crystal, symmetry, case, method, remark, result
orthorhombic MnIrB4(110) slab, #25, 4.8 Å film, DFT (PBE), doubtful, mean distance to the nearest neighbour 1.806 Å; distance between the film's outermost nuclei 3.072 Å; shortest distance between two atoms 1.651 Å
monoclinic MgGeO3(001) slab, #12, 17.2 Å film, PET-OMAD-S (machine-learned potential), -, surface energy 1.39 J/m²
B2 WMo, #221, -, DFT (PBEsol), -, volume 15.5 Å³ per atom
pyrite-type FeSe2(001) slab, -, 5.7 Å film, r2SCAN meta-GGA, doubtful, ionization energy 4.99 eV